Calculated properties

spinel MnCr2S4 (Fd-3m) by HSE06 hybrid DFT => calculated energy gap 2.2 eV